Simulation summary

1. fluorinated monoclinic ZrO2(-111), with 18.0 F per nm², reaction Zr* + 4 F* + CO(g) → Zr vacancy + ZrF4(CO)(g) at a top Zr atom (originally bonded to 6 F; already out on the surface, 6.4 Å from its lattice site), in a rebuilt form of the surface, 1.33 nm² cell: HSE06-D3(BJ)//r2SCAN+rVV10 (remark: not checked against measurements; the surface has many rebuilt forms, and lower ones may exist; the surface is metastable, as it has a lower form) energy of the overall reaction per atom removed 2.16 eV
2. CH2CH2OH* on Rh(111) bearing 2.5 pre-adsorbed N,N′-dimethylacetamidinate (Me-amd) ligands per nm², 1.57 nm² cell, Me-amd: N,N'-dimethylacetamidinate: r2SCAN+rVV10//rev-vdW-DF2 (remark: the same calculation in rev-vdW-DF2 missed its lab check on clean surfaces; the slab's lower magnetic state isn't used) energy of formation from CH4(g), H2O(g) and H2(g) 1.48 eV
3. cubic GaAs, H in an interstitial position neighboring a substitutional S impurity at the As site, charge 0, C3v symmetry, local vibrational mode: the 4th highest of 4, 2-fold degenerate: r2SCAN (remark: may lie within the host's longitudinal optical band) harmonic wavenumber 291 cm⁻¹
4. α-GaN, substitutional Si impurity at the Ga site neighboring a substitutional Li impurity at the Ga site, most favourable atomic arrangement for each defect charge: HSE06 (remark: not checked against measurements) lowest eigenvalue of the elastic dipole tensor in charge state 0 (positive for lattice expansion) -6.0 eV, middle principal value of the elastic dipole tensor P_ij at q = 0 (positive = expands the crystal) -3.0 eV, largest principal value of the elastic dipole tensor in charge state 0 (positive for lattice expansion) -2.4 eV